{"formula": "β-Si3N4(0001) with 6.0 NH2/nm² and 6.0 NH/nm²", "case": "band of the symmetric N-C stretch of CH3 bonded to N (mixed with the rock of CH3 bonded to N; 2 modes per cell) at the reacting site after the step N-H* + SiMe2(NMe2)2 → N-SiMe(NMe2)2* + CH4, 1.5 nm² cell", "xc": "rev-vdW-DF2", "remark": "such values missed their lab check in r2SCAN+rVV10; the product may have lower forms", "harmonic wavenumber (intensity-weighted mean) [cm-1]": 969}
{"formula": "amorphous SiO2 with 4.1 OH per nm²", "case": "band of the rock of CH3 bonded to Si (the highest in wavenumber of 3 such; 3 modes per cell) at the reacting site after the step O-H* + SiMe3Cl → O-SiMe3* + HCl, 1.5 nm² cell", "xc": "PBEsol", "remark": "such values missed their lab check in r2SCAN+rVV10; one small patch, and a learned potential made the glass; the product may have lower forms", "harmonic wavenumber (intensity-weighted mean) [cm-1]": 825}
{"formula": "alpha-Al2O3", "sg": "R-3c, rhombohedral", "case": "Zr_Al–H_i pair, charge -2, C3 symmetry, local vibrational mode: the 2nd highest of 2, a bend or wag of H across its bonds to Al and Zr, 2-fold degenerate", "xc": "PBEsol at r²SCAN's lattice", "harmonic wavenumber [cm-1]": 1057}
{"formula": "otherwise H-covered Si(111)", "case": "band of the Si-H stretch of SiH bonded to three Si (one mode per cell) at the reacting site after the step SiH4(g) → SiH3* + H* (at two neighbouring top atoms (bare Si and bare Si)), 1.2 nm² cell", "xc": "r²SCAN+rVV10", "remark": "the product may have lower forms", "harmonic wavenumber [cm-1]": 2145, "anharmonic wavenumber (Morse estimate) [cm-1]": 2065, "harmonic wavenumber with D in place of H [cm-1]": 1542}
{"formula": "hydroxylated m-HfO2(-111) with 2.3 terminal and 2.3 bridging OH groups per nm²", "case": "band of the skeletal bend at Hf bonded to F and six O (mixed with the skeletal bend at W bonded to five F and two O; the 2nd highest in wavenumber of 4 such; one mode per cell) at the reacting site after the step O-H* + WF6 → O-WF5* + HF, 1.3 nm² cell", "xc": "r²SCAN+rVV10", "remark": "such values missed their lab check in r2SCAN+rVV10; the product may have lower forms", "harmonic wavenumber [cm-1]": 571, "harmonic wavenumber with D in place of H [cm-1]": 571}
{"formula": "4H-SiC", "sg": "P6_3mc, hexagonal", "case": "V_C–H_i pair, 4H polytype, charge -1, C1 symmetry, local vibrational mode: the highest of 2, an asymmetric Si-H-Si stretch", "xc": "HSE06 at r²SCAN's lattice", "remark": "rough, as the stretch pulls hard on its neighbours", "harmonic wavenumber (96-site cell) [cm-1]": 1451}
{"formula": "otherwise clean GaN(10-10)", "case": "band of the N-H stretch of NH bonded to three Ga (one mode per cell) at the reacting site before the step H* + H* → H2(g) (at two bonded surface atoms (Ga-H and N-H)), 1.3 nm² cell", "xc": "PBEsol", "harmonic wavenumber [cm-1]": 3363}